rev-vdW-DF2 on r2SCAN+rVV10 geometries run on amorphous Si3N4, reaction Si-N + H2 → Si-H + H-N of one molecule with one Si-N bond, at one 1.74 Å bond picked as typical, with the attacked Si bonded to 4 N, and the leaving N to 3 Si at angles of 93° and 145° to the bond (remark: barely checked against measurements; a learned potential made the glass; other bonds change too; probably about 0.2 eV too low, to judge by coupled cluster on molecules; the attacked bond doesn't fully break) finished: barrier height ΔE‡ relative to the infinitely separated molecule and glass = 2.43 eV, transition-state energy above the molecule's lowest state beside the bond = 1.18 eV
RPBE//rev-vdW-DF2 run on CH3OH* → CH3O* + H* on the Al-terminated θ-CuAl2(001) surface finished: forward barrier Ea,fwd, referenced to the adsorbed reactant = 0.39 eV, transition-state energy referenced to the vapor-phase reactant = 0.06 eV